DFT results

When XeF2 adsorbed at the bare (10-10) facet of AlN (coverage 1.08 per nm², reacted: split into Xe (on Al) and 2 × F (on Al), 2 Xe-F bonds opened) is calculated with r2SCAN+rVV10, the E_ads,nl (nonlocal dispersion part of the adsorption energy) is -0.21 eV.
When SiH2 adsorbed on Si(111), with one H on each top Si atom (coverage 0.87 per nm², reacted: SiH3 (with H from the surface, on Si)) is calculated with r2SCAN+rVV10, the E_ads,nl (nonlocal dispersion part of the adsorption energy) is -0.14 eV.
We ran r2SCAN+rVV10 on hexafluorobutadiene adsorbed on hydroxylated rutile SnO2(110), with 4.7 terminal OH and 4.7 bridging OH per nm² (undissociated, 0.78 molecules/nm²) (remark: electrons probably enter the slab's conduction band, so it's sensitive to the cell and method; a lower structure may have been missed; a bond of the surface opens) and found that its E_ads,nl (nonlocal dispersion part of the adsorption energy) is -0.47 eV.
We ran r2SCAN+rVV10 on HF adsorbed on bare θ-TaN(0001), ending in Ta (coverage 1.12 per nm², reacted: split into F (on Ta) and H (on Ta), 1 F-H bond opened) (remark: the surface is metastable, as it has a lower form) and found that its E_ads,nl (nonlocal dispersion part of the adsorption energy) is -0.13 eV.